MACE-MPA-0 (machine-learned potential) predicts that NbFeCaSrO6 (F-43m, No. 216) has an average volume per atom of 12.9 Å^3/atom.